Computed values

We ran dielectric-dependent PBE0 on the Mg₀.₆Zn₀.₄O/GaN heterojunction (remark: a learned potential made the glass) and found that its calculated gate dielectric bandgap is 4.272 eV.
When the Si₂Ta₂O₉/4H-SiC heterojunction is calculated with dielectric-dependent PBE0 (remark: a learned potential made the glass), the calculated gate dielectric bandgap is 6.757 eV.
When the Zr₀.₈B₀.₂O₁.₆₃N₀.₁₈/1L-MoS₂ heterojunction is calculated with dielectric-dependent PBE0 (remark: a learned potential made the glass; this method failed its lab check), the calculated gate dielectric bandgap is 4.986 eV.
We ran dielectric-dependent PBE0 on the Mg₀.₇Ti₀.₃O₀.₉₅N₀.₂₄/GaN heterojunction (remark: a learned potential made the glass) and found that its calculated gate dielectric bandgap is 4.745 eV.
We ran dielectric-dependent PBE0 on the Ti₀.₇Al₀.₃O₁.₈₅/4H-SiC heterojunction (remark: a learned potential made the glass) and found that its calculated gate dielectric bandgap is 5.290 eV.
When amorphous TbYO3 on GaN is calculated with dielectric-dependent PBE0 (remark: a learned potential made the glass; 4f levels left out), the calculated gate dielectric bandgap is 5.627 eV.